DFT results

Task: estimate the r2SCAN+rVV10 result for a single Cl adatom on monolayer MoSe2.
Answer: adatom–Se bond length (shortest) at the most stable site 2.52 Å, zad − z_top(clean) at the lowest-energy site 2.40 Å, net atomic charge from Bader analysis at the most stable site -0.39 e and magnitude of the adatom's Hirshfeld magnetic moment (spin only) at the lowest-energy site 0.44 μ_B